NbMoAl10 (space group P312), neutral V_Al (site 3 of 5), 36-atom cell | PBEsol | density of states within about 0.4 eV of the Fermi level 0.338 states/eV per atom